Calculated properties

## tetragonal ZrTi2Ag (space group P4/mmm, No. 123)
EAM (force field) results
bulk modulus: 100 GPa